{"compound": "Cu₂Ba₂CS", "space_group": "P6̄m2", "method": "WC", "near-Fermi-level density of states (DOS, window half-width ≈ 0.2 eV) [states/eV per atom]": 0.231}
{"compound": "B₂NP", "space_group": "R3m", "method": "GGA-PBEsol", "cell length a [Å]": 2.893, "c [Å]": 14.42, "ρ_calc [g/cc]": 3.175, "nearest-neighbor distance averaged over all atoms [Å]": 1.684}
{"compound": "ScLa", "space_group": "P4/mmm", "system": "(001)-plane biaxial strain: -1%", "method": "LDA", "V/N [Å³ per atom]": 27.1}
{"compound": "A-type Y₂O₃", "method": "GW (G₀W₀@PBE)", "computed energy gap [eV]": 5.77, "lab value": "Y2O3 (Ia-3): band gap 5.5 eV"}
{"compound": "Cu₃InO₂", "space_group": "R3̄m", "method": "PBE+D3(BJ)", "near-Fermi-level density of states (DOS, window half-width ≈ 0.2 eV) [states/eV per atom]": 0.072}
{"compound": "Cd₂MgPAs", "space_group": "P3m1", "system": "+2.4% uniaxial strain parallel to [112̄0]", "method": "GGA-PBE", "V/N [Å³ per atom]": 22.2}
{"compound": "CuRuTi₂", "space_group": "P2₁/m", "method": "LDA", "average nearest-neighbor distance at the 4-coordinate Ru site [Å]": 2.455}
{"compound": "rock-salt TiN", "space_group": "Fm-3m", "system": "-2% uniaxial strain along [001]", "method": "PET-OMat-S (machine-learned potential)", "lowest optical phonon frequency at Γ (imaginary shown as negative) [cm⁻¹]": 474.4}
{"compound": "PbSnBa₂O₆", "space_group": "P4/mmm", "method": "HSEsol", "remark": "doubtful: the step to a band edge, which was taken from another method's bands, may not hold here", "computed direct band gap [eV]": 1.066}
{"compound": "GaInTe₂", "space_group": "P6̄m2", "method": "MACE-MPA-0+D3(BJ) (machine-learned potential)", "V/N [Å³ per atom]": 32.3}
{"compound": "InBPAs", "space_group": "P3m1", "method": "GGA-PBE", "E_form [eV per atom]": 0.31}
{"compound": "hexagonal-diamond Ge", "space_group": "P63/mmc", "system": "+3.6% biaxial strain in the (0001) plane, other dimensions held", "method": "GGA-PBEsol", "remark": "doubtful", "lowest optical phonon frequency at Γ (imaginary shown as negative) [cm⁻¹]": 52.13}